Simulation summary

PrZnGa (10-12) surface in P6_3/mmc; DFT (r2SCAN); work function: 3.21 eV
YGe3 (130) surface in Cmcm; DFT (PBEsol); work function: 3.98 eV
RuGe2 (110) surface in C2/m; DFT (r2SCAN); work function: 4.69 eV
NdMg4Ga2 (201) surface in P4_2/mnm; DFT (r2SCAN); work function: 3.64 eV
DyRuB2 (101) surface in Pnma; DFT (r2SCAN); work function: 2.50 eV
V5AlC2 (001) surface in Immm; DFT (r2SCAN); work function: 4.46 eV
Pt2AuPb4 (11-20) surface in R-3m; DFT (r2SCAN); work function: 4.14 eV
Ba4O3 in R-3m, (0001) surface; r²SCAN+rVV10; work function: 3.52 eV